First-principles data

Sr/Zr co-doped zinc-blende GaN (4.17% Sr and 4.17% Zr, as fractions of cation sites), zero pressure, one Ga44Sr2Zr2N48 SQS; DFT (r2SCAN) (remark: not checked against measurements); cell parameter a: 4.562 Å
HfO2 [No. 29], defect pair of an O-site vacancy and Al incorporated on the Hf sublattice (V_O–Al_Hf), charge +2, spin 1/2, on the O site with 4 Hf at a mean 2.18 Å, about C1 symmetry, nucleus: O with 3 Hf at 2.05 to 2.25 Å, 2.62 Å from the atom with the most spin; hybrid DFT (HSE06) (remark: the electron may be partly the host's own); l = 1 component of the spin population in the atom's PAW sphere: 0.055 electrons